First-principles data

TASK gives an O vacancy with added H near the interface of amorphous SiO2 on amorphous InGaZnO4 (1.3 Å into the amorphous InGaZnO4 from interface 1) (remark: one site in one model; one charge is only metastable; the glass itself may hold the carrier; the passivant doesn't stay bonded at the defect; includes a wider rearrangement of the stack; the same calculation in HSE06 missed its lab check) a +3/+2 CTL referenced to the VBM of amorphous InGaZnO₄ of 2.62 eV.

HISS gives oxygen interstitial close to the amorphous Al₂O₃/amorphous InGaZnO₄ interface (0.5 Å into the amorphous InGaZnO4 from interface 1, bonded to 1 O at charge +2, bonded to 2 Ga + 1 Zn at charge -2) (remark: one site in one model; a metastable level in HSE06; includes a wider rearrangement of the stack; the defect moves or rebonds away from this site; not converged with the cell's size; the same calculation in HSE06 missed its lab check) a +1/-2 CTL referenced to the VBM of amorphous InGaZnO₄ of 1.96 eV and a -1/-2 CTL referenced to the VBM of amorphous InGaZnO₄ of 1.65 eV.

HISS predicts that interstitial H near the interface of amorphous HfO2 on amorphous InGaZnO4 (3.7 Å into the amorphous HfO2 from interface 2, bonded to 1 O at charge +1, bonded to 2 Hf at charge -1) (remark: one site in one model; one charge is only metastable; its depth differs with its charge; the same calculation in HSE06 missed its lab check) has a +1/-1 CTL referenced to the VBM of amorphous InGaZnO₄ of 4.43 eV.